{"formula": "2H-aluminum monophosphide(11-20)", "case": "3.9-Å-thick slab", "xc": "DFT-PBEsol", "mean nearest-neighbor separation [Å]": 2.297, "film thickness measured between the outermost atomic centers [Å]": 2.281, "minimum distance between any two atoms [Å]": 2.297}